DFT results

## HfTi₃Cr₂Si₄ in Amm2
SevenNet-0 (machine-learned potential) results
formation energy: -0.69 eV per atom